r2SCAN gives BiAsO3 in P21/c a m* of holes at 4° from the c-axis of 1.0 m_e, a m_h* (∥ b) of 2.3 m_e and a m* of holes at 4° from the normal to (100) of 5.0 m_e.

HSE06 predicts that NiMn5O4(BO3)2 in Pmc21 has a maximum magnitude of the atomic-sphere moment μ(Mn) of 4.21 μB and a maximum magnitude of the atomic-sphere moment μ(Ni) of 1.71 μB.

r2SCAN predicts that tetragonal RhCa2SrBa in P4/mmm has an unscreened free-electron (Drude) plasma energy of 2.77 eV, a lowest bulk plasmon energy of 5.23 eV, a localised surface plasmon Q factor (−ε_1/ε_2) for 633 nm light of 0.25, an absorptance averaged over the solar spectrum in the opaque limit of 44 %, a visible transmittance T_vis at a film thickness of 10 nm of 40 % and a hyperbolic bandwidth of 0.00 eV.

r2SCAN+rVV10 predicts that trigonal Au2KRbTe2 in P-3m1 has a N(E_F) including spin-orbit coupling of 0.02 per eV per atom.